Calculated properties

r2SCAN+rVV10 gives K₂TlTaS₄ (Cmc2₁) a total magnetic moment per atom of 0.00 μB per atom.